Calculated properties

Q: What does ωB97M-V//r2SCAN+rVV10 give for the reaction O-H* + GaEt3 → O-GaEt2* + C2H6 (first ligand exchange) on hydroxylated (0001) surface of α-Al2O3 with a bridging OH density of 15.3 nm⁻² (periodic surface cell, 1.37 nm²) (remark: r2SCAN+rVV10 missed its lab check on barriers; a higher saddle may lie on the way; a lower path may exist)?
A: The barrier height referenced to the adsorbed state is 1.34 eV, the ΔETS with reactants at infinite separation as reference is 0.02 eV, the reverse activation barrier measured from the adsorbed final state is 1.98 eV and the ΔE‡_overall, largest rise from any state to a subsequent one, desorption step included is 1.34 eV.

Q: What does LAK on r2SCAN geometries give for an O atom (bonded to 3 Ga at 1.84 to 1.90 Å) in glassy Ga2O3 (melt-quench model no. 3, without defects) (remark: such values missed their lab check; a learned potential made the glass)?
A: The oxygen-17 quadrupolar coupling C_Q is 4.93 MHz.

Task: estimate the rev-vdW-DF2 on r2SCAN+rVV10 geometries result for isolated Mn atom on defective free-standing ML 1T-SnS2 (one V_S, upper S sublayer) (remark: not checked against measurements; assumes that the spin changes freely; a lower state that displaces an atom of the sheet isn't counted).
Answer: barrier to cross the sheet from its most stable binding site 0.97 eV

Q: What does RPBE give for an O vacancy near the interface of orthorhombic HfO2(100) on amorphous SiO2 (0.7 Å into the orthorhombic HfO2 from interface 1, total charge 0, reaction: among the atoms of the O vacancy + H2, a step that breaks O-Si and forms Hf-O and Hf-H) (remark: one path at one site in one model; the start was held apart, and is no minimum; not checked against measurements)?
A: The reaction energy is -1.05 eV.

Task: estimate the r2SCAN-D4//PBE0-D3(BJ) result for the gas-phase reaction TaCl2(OiPr)3 → TaCl(OiPr)3 + Cl.
Answer: bond dissociation energy at 298 K (as an enthalpy) 443.0 kJ/mol

Task: estimate the RPBE result for sulfur incorporated on the aluminum sublattice in L12 Al3Sc (remark: not checked against measurements).
Answer: minimum principal component of the elastic dipole tensor (positive = expansive) -1.2 eV, second-largest principal component of the elastic dipole tensor (positive if the defect expands the lattice) -1.2 eV and largest eigenvalue of the defect force-dipole tensor (positive when the defect expands the lattice) 7.0 eV

Task: estimate the r2SCAN+rVV10 result for cluster of 2 Pt atoms on Ta(110) (putative global minimum, unreacted with the surface) (remark: this method missed its lab check).
Answer: cluster binding energy per atom vs. separated adatoms on the surface (positive = bound) -0.06 eV, reaction energy for cluster(N) → cluster(N−1) + isolated adatom, all adsorbed -0.13 eV, ΔE per atom relative to bulk metal -1.40 eV and cohesive energy per atom of the adsorbed cluster, including its bonding to the surface, vs. free atoms (positive = bound) 7.51 eV

Q: What does r²SCAN give for the Mg-Ga compound MgGa2 (space group Pbam) (c < a < b setting)?
A: The lattice constant a is 6.719 Å, the lattice parameter b is 16.175 Å and the c-axis length is 4.079 Å.

Q: What does ωB97M-V//PBE0-D3(BJ) in PySCF give for the gas-phase reaction PtBr3 → PtBr2 + Br (remark: not checked against measurements; spin-orbit coupling is treated only roughly)?
A: The bond dissociation energy at 298 K (as an enthalpy) is 134.1 kJ/mol.

Q: What does r²SCAN give for an O atom (bonded to 3 Ga; 3.74 Å from the defect) at an O vacancy holding one H (charge +1; as H on metal; the missing O was bonded to 3 Ga; nearest metals Ga at 1.8 Å, Ga at 1.8 Å, Ga at 2.2 Å, Ga at 3.5 Å and Ga at 3.9 Å) in amorphous indium-gallium oxide (1:5 In:Ga) (remark: such values missed their lab check; a learned potential made the glass)?
A: The oxygen-17 quadrupolar coupling C_Q is 4.86 MHz and the EFG asymmetry parameter η is 0.08.

Q: What does r2SCAN+rVV10 give for SiH2(NEt2)2 adsorbed on TiN(111), with a full layer of NH in the places of the next N (coverage 0.68 × 10¹⁴ cm⁻², molecular state) (remark: not checked against measurements; an idealized termination)?
A: The adsorption energy, defined as E(adsorbate/surface) − E(surface) − E(free adsorbate) is -0.78 eV.

Q: What does r²SCAN give for an O atom (bonded to 1 In, 1 Ga and 2 Zn at 1.83 to 2.34 Å) in amorphous mixed oxide of indium, gallium and zinc in the atomic proportions 5:1:6 (melt-quench model no. 2, without defects) (remark: such values missed their lab check; a learned potential made the glass)?
A: The oxygen-17 quadrupolar coupling C_Q is -1.85 MHz and the EFG asymmetry parameter η is 0.32.